First-principles data

When a neutral sulfur-on-tungsten antisite defect in a sheet of WS2 (tungsten disulfide) (36-atom cell) is calculated with LDA, the EA is 5.03 eV.
When ordered Ga0.5Al0.5P(11-20) [P3m1, trigonal] (5.7 Å film) is calculated with SCAN, the EA is 4.57 eV.
We ran LDA on a freestanding sheet of Sb2SeTe2 [Pm, monoclinic] (3 layers) (remark: doubtful) and found that its EA is 5.05 eV.
When a freestanding sheet of WMo2S6 is calculated with PBEsol, the EA is 4.17 eV.
When ordered Mg0.5Zn0.5O(010) [C2/m, monoclinic] (7.5 Å film) is calculated with PBE, the EA is 4.01 eV.
We ran PBE+D3 on Na2BiSbO4(100) [C2, monoclinic] (14.7 Å film) and found that its EA is 4.01 eV.
When the (100) surface of Pb4SnSe5 [I4/mmm] (4.3 Å film) is calculated with HSE06, the EA is 3.08 eV.
We ran PBEsol on orthorhombic calcium fluoride(010) (8.9 Å film) and found that its EA is 1.11 eV.
When 4H-zinc sulfide(10-10) (16.7 Å film) is calculated with PBEsol+D3, the EA is 3.90 eV. When ZnS (phase not stated) is measured, the electron affinity is 3.8 eV.
We ran HSE03 on Ga2AlP2Sb(11-20) [P3m1, trigonal] (6.1 Å film) and found that its EA is 4.70 eV.
We ran r²SCAN+rVV10 on ordered Mg0.5Zn0.5Se(10-10) [R-3m, rhombohedral] (4.4 Å film) and found that its EA is 4.29 eV.
We ran HSE06@PBE on alpha-quartz silica(0001) (10.9 Å film) and found that its EA is 4.06 eV. As measured, SiO2 (phase not stated) has an electron affinity of 0.9 eV.
When a sheet of InGa5Te6 [Cm] (1 layer) is calculated with r²SCAN+D3(BJ), the EA is 3.70 eV.
We ran PBE on a (11-20) thin film of GeTe (germanium telluride) (about 13 Å thick, with Sn for the outermost Ge) and found that its EA is 3.89 eV.
When a freestanding sheet of CdPbO2 [P4mm, tetragonal] (2 layers) is calculated with PBE0@PBE (remark: doubtful), the EA is 2.12 eV.
When chalcopyrite BeSnAs2(110) (4.0 Å film) is calculated with PBEsol+D3(BJ), the EA is 4.38 eV.
We ran rev-vdW-DF2 on a freestanding sheet of SnPtS2Se2 [Pm, monoclinic] (1 layer) (remark: doubtful) and found that its EA is 4.77 eV.
When BaPbS2(11-20) [R-3m, rhombohedral] (4.3 Å film) is calculated with PBE, the EA is 1.61 eV.
We ran PBE on ordered Zr0.5Hf0.5O2(010) [P2_1/m, monoclinic] (6.9 Å film) and found that its EA is 2.40 eV.
When a (001) film of ZrO2 (about 8 Å thick, with Hf for the outermost Zr) is calculated with r2SCAN, the EA is 1.83 eV.
We ran PBEsol on the (010) surface of LiAsSe2 [Cc] (10.8 Å film) and found that its EA is 4.45 eV.
When a (11-20) slab of YAlO3 (yttrium orthoaluminate) [R-3c, rhombohedral] (10.5 Å film) is calculated with HSE06@PBE, the EA is 2.04 eV.
We ran HSE06 on Ga2AlAsSb2(010) [Imm2, orthorhombic] (8.5 Å film) and found that its EA is 3.78 eV.
We ran vdW-DF2 on a (110) slab of cubic diamond (carbon) (13.8 Å film, hydrogen-capped) and found that its EA is 0.80 eV.